First-principles data

Task: estimate the PBEsol result for tetragonal Cu2InAlTe4 (I-42m).
Answer: bulk modulus 55 GPa